Computed values

Within PBEsol on HSE06 geometries, a defect pair of a substitutional Zn atom and a substitutional Zn atom (ZnSi–ZnSi) in diamond cubic Si (#227) (charge +1, spin 1/2, about C2h symmetry, nucleus: Si with 3 Si at 2.33 to 2.36 Å and 1 Zn at 2.41 Å, 4.05 Å from the atom with the most spin, mean of 4 alike) (remark: probably depends on the cell's size; sensitive to the k-mesh; rough, as it's sensitive to the k-mesh; the isotropic part lacks core polarization) is found to have an isotropic ²⁹Si hyperfine coupling a of -5.14 MHz and an axial ²⁹Si hyperfine coupling b (A∥ = a + 2b) of -3.50 MHz.